With WC, we obtain for L12 ScAl3 (Pm-3m) (biaxially strained by +0.8% in the (111) plane) a mean density of states in a window of roughly ±0.2 eV centred on EF of 0.334 states/eV per atom and a ⟨vF⟩ of 7.041 10⁵ m/s.
With revPBE+SOC, we obtain for B2 HfRu a mean density of states in a window of roughly ±0.2 eV centred on EF of 0.223 states/eV per atom and a ⟨vF⟩ of 6.678 10⁵ m/s.
With WC, we obtain for tetragonal MoP (I4_1md) a mean density of states in a window of roughly ±0.2 eV centred on EF of 0.594 states/eV per atom and a ⟨vF⟩ of 4.070 10⁵ m/s.
Calculations on fcc Ca (biaxially strained by -1% in the (111) plane) with r2SCAN yield a mean density of states in a window of roughly ±0.2 eV centred on EF of 1.188 states/eV per atom, a ⟨vF⟩ of 4.549 10⁵ m/s, a ħω_p (directional average) of 4.573 eV, a Drude ħω_p (ab-plane component) of 4.597 eV, an intraband plasma frequency ωp (E ∥ c) of 4.525 eV and a mean ρ0 × λ over crystal directions of 13.00 10⁻¹⁶ Ω m².
Calculations on TaGa3 (I4/mmm) (on the lattice of TaAl3) with WC yield a mean density of states in a window of roughly ±0.2 eV centred on EF of 0.216 states/eV per atom.
Calculations on HfTi2N3 (I4/mmm) with LAK yield a mean density of states in a window of roughly ±0.2 eV centred on EF of 0.346 states/eV per atom.
With PBEsol, we obtain for trigonal Pt3Ni2 (P-3m1) a mean density of states in a window of roughly ±0.2 eV centred on EF of 1.851 states/eV per atom.
Calculations on HfZr2NbN4 (I-4m2) with r2SCAN yield a mean density of states in a window of roughly ±0.2 eV centred on EF of 0.384 states/eV per atom, an isotropic shear modulus μ (Hill approximation) of 156.1 GPa, a Hill Young's modulus EH of 394.9 GPa, an elastic stiffness constant C11 of 598.9 GPa, an elastic stiffness constant C12 of 122.4 GPa and an elastic stiffness constant C13 of 120.3 GPa.